ScFClI in R3m was studied in HSE06+D3(BJ), where its C33 equals 39.97 GPa, its C44 equals 9.50 GPa and its isotropic Poisson ratio (VRH) equals 0.313.

Within PBEsol, SrCaZn in P4/nmm is found to have a C33 of 39.50 GPa, a C44 of 9.36 GPa, an isotropic Poisson ratio (VRH) of 0.333, a longitudinal sound velocity v_l (polycrystalline) of 3.277 km s⁻¹, a v_t (polycrystal) of 1.638 km s⁻¹ and an elastic-constant Debye temperature T_D of 170.2 K.

Within PBEsol, AlPdAu6 in I4/mmm is found to have a C33 of 201.3 GPa, a C44 of 43.37 GPa, an isotropic Poisson ratio (VRH) of 0.402, a longitudinal sound velocity v_l (polycrystalline) of 3.638 km s⁻¹, a v_t (polycrystal) of 1.471 km s⁻¹ and an elastic-constant Debye temperature T_D of 195.5 K.

In4BSb5 in R3m was studied in r2SCAN, where its C33 equals 102.0 GPa, its C44 equals 21.47 GPa, its isotropic Poisson ratio (VRH) equals 0.305, its empirical-model Hv equals 3.218 GPa, its longitudinal sound velocity v_l (polycrystalline) equals 3.679 km s⁻¹ and its v_t (polycrystal) equals 1.948 km s⁻¹.

CaLuNi2As2 in P-3m1 was studied in PBEsol, where its C33 equals 112.4 GPa, its C44 equals 44.92 GPa, its free-carrier plasma energy averaged over all directions equals 3.602 eV, its bare in-plane plasma frequency ω_p,ab equals 4.368 eV, its Drude plasma frequency for light polarized along c equals 0.883 eV and its ρ × λ (directional average) equals 20.93 10⁻¹⁶ Ω m².

Within PBEsol, LaMo2Sn2C in P4/mmm is found to have a C33 of 202.9 GPa, a C44 of 73.63 GPa, an isotropic Poisson ratio (VRH) of 0.274, a longitudinal sound velocity v_l (polycrystalline) of 5.441 km s⁻¹, a v_t (polycrystal) of 3.038 km s⁻¹ and an elastic-constant Debye temperature T_D of 377.8 K.

Ra2SeF2 in I4/mmm was studied in PBEsol, where its C33 equals 79.38 GPa, its C44 equals 14.13 GPa, its isotropic Poisson ratio (VRH) equals 0.311, its longitudinal sound velocity v_l (polycrystalline) equals 3.064 km s⁻¹, its v_t (polycrystal) equals 1.604 km s⁻¹ and its elastic-constant Debye temperature T_D equals 181.2 K.

Mg2YAs2 in P-3m1 was studied in HSE06, where its C33 equals 111.2 GPa, its C44 equals 53.16 GPa, its isotropic Poisson ratio (VRH) equals 0.255, its longitudinal sound velocity v_l (polycrystalline) equals 5.364 km s⁻¹, its v_t (polycrystal) equals 3.076 km s⁻¹ and its elastic-constant Debye temperature T_D equals 362.1 K.

Within PBEsol, V2Os3 in I4/mmm is found to have a C33 of 431.1 GPa, a C44 of 139.3 GPa, an isotropic Poisson ratio (VRH) of 0.326, a longitudinal sound velocity v_l (polycrystalline) of 5.324 km s⁻¹, a v_t (polycrystal) of 2.704 km s⁻¹ and an elastic-constant Debye temperature T_D of 378.2 K.

Within HISS+SOC, La2GaAl2Ge in P-6m2 is found to have a C33 of 109.7 GPa, a C44 of 68.70 GPa, an isotropic Poisson ratio (VRH) of 0.177, a longitudinal sound velocity v_l (polycrystalline) of 5.407 km s⁻¹, a v_t (polycrystal) of 3.387 km s⁻¹ and an elastic-constant Debye temperature T_D of 385.8 K.

Within PBEsol, YPd2Al3 in P6/mmm is found to have a C33 of 262.6 GPa, a C44 of 72.14 GPa, a free-carrier plasma energy averaged over all directions of 5.236 eV, a bare in-plane plasma frequency ω_p,ab of 5.089 eV, a Drude plasma frequency for light polarized along c of 5.519 eV and a ρ × λ (directional average) of 12.74 10⁻¹⁶ Ω m².

Within PBEsol, LaRhSn3 in I4mm is found to have a C33 of 131.1 GPa, a C44 of 19.86 GPa, an isotropic Poisson ratio (VRH) of 0.348, a longitudinal sound velocity v_l (polycrystalline) of 3.908 km s⁻¹, a v_t (polycrystal) of 1.887 km s⁻¹ and an elastic-constant Debye temperature T_D of 217.6 K.

In3BN2P2 in P-4m2 was studied in PBEsol, where its C33 equals 185.8 GPa, its C44 equals 71.73 GPa, its isotropic Poisson ratio (VRH) equals 0.320, its empirical-model Hv equals 7.136 GPa, its longitudinal sound velocity v_l (polycrystalline) equals 5.658 km s⁻¹ and its v_t (polycrystal) equals 2.910 km s⁻¹.

Within LDA, Pb7Si in R3m is found to have a C33 of 66.27 GPa, a C44 of 14.85 GPa, an isotropic Poisson ratio (VRH) of 0.315, a longitudinal sound velocity v_l (polycrystalline) of 2.602 km s⁻¹, a v_t (polycrystal) of 1.352 km s⁻¹ and an elastic-constant Debye temperature T_D of 138.0 K.

Within PBEsol, ScTiRu in P-62m is found to have a C33 of 162.6 GPa, a C44 of 43.73 GPa, an isotropic Poisson ratio (VRH) of 0.392, a longitudinal sound velocity v_l (polycrystalline) of 5.314 km s⁻¹, a v_t (polycrystal) of 2.241 km s⁻¹ and an elastic-constant Debye temperature T_D of 291.9 K.

Within PBEsol, CaGa3Al4 in P4/mmm is found to have a C33 of 103.1 GPa, a C44 of 33.22 GPa, an isotropic Poisson ratio (VRH) of 0.323, a longitudinal sound velocity v_l (polycrystalline) of 5.047 km s⁻¹, a v_t (polycrystal) of 2.579 km s⁻¹ and an elastic-constant Debye temperature T_D of 320.6 K.

NbW4VC6 in P-6m2 was studied in PBEsol, where its C33 equals 893.7 GPa, its C44 equals 214.9 GPa, its isotropic Poisson ratio (VRH) equals 0.243, its longitudinal sound velocity v_l (polycrystalline) equals 7.203 km s⁻¹, its v_t (polycrystal) equals 4.197 km s⁻¹ and its elastic-constant Debye temperature T_D equals 637.9 K.

Within BEEF-vdW, La3Ni2Au in P4/mmm is found to have a C33 of 90.55 GPa, a C44 of 13.02 GPa, an isotropic Poisson ratio (VRH) of 0.379, a longitudinal sound velocity v_l (polycrystalline) of 3.173 km s⁻¹, a v_t (polycrystal) of 1.402 km s⁻¹ and an elastic-constant Debye temperature T_D of 162.3 K.

YPdAlSi2 in I-4m2 was studied in PBEsol, where its C33 equals 202.6 GPa, its C44 equals 46.68 GPa, its free-carrier plasma energy averaged over all directions equals 3.396 eV, its bare in-plane plasma frequency ω_p,ab equals 3.151 eV, its Drude plasma frequency for light polarized along c equals 3.839 eV and its ρ × λ (directional average) equals 21.61 10⁻¹⁶ Ω m².

Within PBEsol, LuZrGe in P4/nmm is found to have a C33 of 205.8 GPa, a C44 of 52.40 GPa, a free-carrier plasma energy averaged over all directions of 3.327 eV, a bare in-plane plasma frequency ω_p,ab of 3.671 eV, a Drude plasma frequency for light polarized along c of 2.499 eV and a ρ × λ (directional average) of 17.06 10⁻¹⁶ Ω m².

RuIr2Si2 in P-3m1 was studied in HSE06, where its C33 equals 317.7 GPa, its C44 equals 156.6 GPa, its isotropic Poisson ratio (VRH) equals 0.309, its longitudinal sound velocity v_l (polycrystalline) equals 5.666 km s⁻¹, its v_t (polycrystal) equals 2.978 km s⁻¹ and its elastic-constant Debye temperature T_D equals 413.2 K.

VMo3Ga2C2 in P3m1 was studied in PBEsol, where its C33 equals 320.3 GPa, its C44 equals 146.7 GPa, its isotropic Poisson ratio (VRH) equals 0.266, its longitudinal sound velocity v_l (polycrystalline) equals 6.465 km s⁻¹, its v_t (polycrystal) equals 3.649 km s⁻¹ and its elastic-constant Debye temperature T_D equals 518.9 K.

Within PBEsol, RhSc3S6 in R-3 is found to have a C33 of 124.5 GPa, a C44 of 59.60 GPa, a maximum phonon frequency at Γ (simulation cell) of 370.9 cm^-1, an isotropic Poisson ratio (VRH) of 0.240, a longitudinal sound velocity v_l (polycrystalline) of 6.016 km s⁻¹ and a v_t (polycrystal) of 3.519 km s⁻¹.

ScInS2 in R-3m was studied in WC, where its C33 equals 117.1 GPa, its C44 equals 31.57 GPa, its isotropic Poisson ratio (VRH) equals 0.259, its longitudinal sound velocity v_l (polycrystalline) equals 4.883 km s⁻¹, its v_t (polycrystal) equals 2.786 km s⁻¹ and its elastic-constant Debye temperature T_D equals 330.4 K.